DFT results

We ran HSE06+D3(BJ) on Hf2Se3Te (Cm) (at 8 GPa) and found that its electronic density of states near the Fermi level (within about 0.2 eV) is 0.055 states/eV per atom.
We ran TM on cubic Pt-Ag compound Pt$_{7}$Ag (No. 225) and found that its electronic density of states near the Fermi level (within about 0.2 eV) is 1.251 states/eV per atom.
We ran TASK on rhombohedral ordered In$_{0.75}$Al$_{0.25}$P$_{0.5}$As$_{0.5}$ (No. 160) and found that its theoretical direct band gap is 1.557 eV.
We ran HSEsol+SOC on tetragonal Ta-V-Pt-Al compound TaVPt$_{2}$Al$_{2}$ (No. 115) and found that its electron effective mass is 0.27 m₀.